{"compound": "Pt3Ge/Ru(0001) at −1.5% strain, 250 °C", "method": "RPBE energies in a Boltzmann average over cells with 0 to 3 CO", "CO coverage [ML]": 0.00}
{"compound": "layer of Rh3Cu on the (111) face of iridium (strain +1.5%, temperature 180 °C)", "method": "RPBE energies in a Boltzmann average over cells with 0 to 3 CO", "CO coverage [ML]": 0.50}
{"compound": "Ag3Pd on Ag(111) at 50 °C", "method": "RPBE energies in a Boltzmann average over cells with 0 to 3 CO", "CO coverage [ML]": 0.25}
{"compound": "layer of Au3Pd on the (0001) face of rhenium (strain +0.8%, temperature 90 °C)", "method": "RPBE energies in a Boltzmann average over cells with 0 to 3 CO", "CO coverage [ML]": 0.006}